First-principles data

| compound | symmetry | method | real part of the dielectric function at 633 nm | optical dielectric constant (imaginary part, 633 nm) |
|---|---|---|---|---|
| FeBe4Al | F-43m | DFT-r2SCAN | 15 | 23 |
| V₃W₂ | C2/m, monoclinic | DFT-r2SCAN | -0.10 | 25 |
| ZnGa₃Al | P1̄, triclinic | DFT-r2SCAN | -40 | 38 |
| Ti₂PdCuGa₂ | P6̄m2, hexagonal | DFT-r2SCAN | -1.4 | 22 |
| Y₃In₂Al₂ | C2/m, monoclinic | DFT-r2SCAN | -0.31 | 16 |
| HfRhPtAl | I4̄m2, tetragonal | DFT-r2SCAN | 11 | 23 |
| Ca2Ni4Sn3Ge | P-4m2 | DFT-r2SCAN | -7.1 | 10 |
| YTiNi | P4/nmm | DFT-r2SCAN | 3.9 | 17 |
| Na₂SrSn₄ | C2/c, monoclinic | DFT-r2SCAN | 6.2 | 20 |
| WNi₄Pt | F4̄3m, cubic | DFT-r2SCAN | -6.8 | 38 |
| Ba₃Ag₄As₄ | Immm, orthorhombic | r²SCAN+rVV10 | 15 | 7.2 |
| Hf₆IrTe₂ | P6̄2m, hexagonal | DFT-r2SCAN | -1.2 | 22 |
| MgVRhIr | P4mm, tetragonal | DFT-r2SCAN | 4.8 | 25 |
| Hf₂Ir₅Sn | Pbam, orthorhombic | DFT-r2SCAN | 16 | 24 |
| Nb14AlSn | P4/mmm | DFT-r2SCAN | -7.7 | 25 |
| ordered YMg₀.₇₅Cd₀.₂₅ | P4/mmm, tetragonal | DFT-r2SCAN | -1.3 | 17 |
| MnPd₄Ag₃ | I4/mmm, tetragonal | DFT-r2SCAN | -3.9 | 20 |
| LaZn₃In | Cmme, orthorhombic | DFT-r2SCAN | -2.2 | 21 |
| ScMn₂SiC | Cmcm, orthorhombic | DFT-r2SCAN | 5.2 | 20 |
| LaAuAl6 | P4/mmm | DFT-r2SCAN | 2.5 | 23 |
| SrPdIn₄ | Cmcm, orthorhombic | DFT-r2SCAN | -16 | 19 |
| W₄Mo₃ | I4/mmm, tetragonal | DFT-r2SCAN | 5.1 | 30 |
| Ag₅Au₆Sn | Immm, orthorhombic | DFT-r2SCAN | -15 | 7.8 |
| La₂Pt₃P | Fmmm, orthorhombic | DFT-r2SCAN | -1.3 | 19 |